Calculated properties

Crystal; Symmetry; Case; Method; Remark; Result
CaNiSn2Ge; I4mm, tetragonal; -; HISS; -; mean density of states in a window of roughly ±0.2 eV centred on EF 0.208 states/eV per atom
SrFeGe; P4/nmm; -; AM05; not the ground state; "mean density of states in a window of roughly ±0.2 eV centred on EF 0.917 states/eV per atom; spin polarisation near the Fermi level -57.67 %; maximum site-projected spin moment 1.452 Bohr magnetons"
TaNbC2; Pmmn, orthorhombic; -; r²SCAN; -; "mean density of states in a window of roughly ±0.2 eV centred on EF 0.316 states/eV per atom; polycrystalline shear modulus in the Voigt-Reuss-Hill approximation 236.8 GPa; modulus of elasticity (Hill average) 571.3 GPa; Poisson's ratio from the Hill-averaged bulk and shear moduli 0.206; polycrystalline longitudinal elastic wave velocity vl 7.613 km s⁻¹; speed of sound (shear waves, polycrystal) 4.632 km s⁻¹"
Ti5Pd; P4/mmm, tetragonal; -; r²SCAN; -; "mean density of states in a window of roughly ±0.2 eV centred on EF 1.150 states/eV per atom; Drude plasma energy ħω_p averaged over directions 3.405 eV; basal-plane Drude plasma energy ħω_p 3.769 eV; ħω_p,c 2.525 eV; ρ × λ (directional average) 11.76 10⁻¹⁶ Ω m²; basal-plane ρλ 9.843 10⁻¹⁶ Ω m²"
Mo2IrRh; P4/mmm, tetragonal; +0.8% biaxial strain parallel to (001); PBEsol; -; "mean density of states in a window of roughly ±0.2 eV centred on EF 0.523 states/eV per atom; mean magnitude of the group velocity on the Fermi surface 6.865 10⁵ m/s; strain energy per atom 2.926 meV/atom; average of the two in-plane principal stresses (tension taken as positive) 4.290 GPa"
Mg4NiTl; I422, tetragonal; -; r2SCAN+rVV10; -; mean density of states in a window of roughly ±0.2 eV centred on EF 0.370 states/eV per atom
YAuC2; Amm2, orthorhombic; lattice parameters set to YRhC2 values; SCAN; -; "mean density of states in a window of roughly ±0.2 eV centred on EF 0.219 states/eV per atom; mean magnitude of the group velocity on the Fermi surface 5.543 10⁵ m/s"
Ag2LaInSi; I4mm, tetragonal; -; optB88-vdW; -; mean density of states in a window of roughly ±0.2 eV centred on EF 0.393 states/eV per atom
Cr3N; P6322; -; LDA; -; mean density of states in a window of roughly ±0.2 eV centred on EF 0.939 states/eV per atom
In2ZrTi; P4mm, tetragonal; -; PBEsol; -; "mean density of states in a window of roughly ±0.2 eV centred on EF 0.854 states/eV per atom; mean magnitude of the group velocity on the Fermi surface 3.132 10⁵ m/s; Drude plasma energy ħω_p averaged over directions 3.997 eV; basal-plane Drude plasma energy ħω_p 4.223 eV; ħω_p,c 3.501 eV; ρ × λ (directional average) 13.05 10⁻¹⁶ Ω m²"
BaScIn2; P4/mmm, tetragonal; lattice parameters set to BaYIn2 values; WC; -; "mean density of states in a window of roughly ±0.2 eV centred on EF 0.850 states/eV per atom; mean magnitude of the group velocity on the Fermi surface 3.679 10⁵ m/s"
La2ScCu; P4mm, tetragonal; -; SCAN; doubtful; mean density of states in a window of roughly ±0.2 eV centred on EF 1.224 states/eV per atom